At the r2SCAN level, an O atom (bonded to 2 In and 1 Zn; 1.80 Å from the defect) at an O vacancy with one H 4.2 Å away (charge +1; as H on metal; the missing O was bonded to 3 In and 1 Zn; the metals nearest to the vacant site are In at 2.0 Å, In at 2.3 Å, In at 2.5 Å, Zn at 2.6 Å and Zn at 2.6 Å) in a-InZnO (In:Zn = 1:1) (remark: such values missed their lab check; a learned potential made the glass) shows an oxygen-17 quadrupolar coupling C_Q of 4.14 MHz and an electric field gradient asymmetry parameter of 0.52.
According to HSE06 on r2SCAN geometries, an O atom (bonded to 2 In and 1 Ga; 2.77 Å from the defect) at an O vacancy holding one H (charge +1; as H on metal; the missing O was bonded to 3 In and 1 Ga; nearest metals In at 2.2 Å, In at 2.2 Å, In at 2.2 Å, Ga at 2.3 Å and Ga at 4.0 Å) in a-InGaO (In:Ga = 2:1) (remark: such values missed their lab check; a learned potential made the glass) has an oxygen-17 quadrupolar coupling C_Q of 4.72 MHz.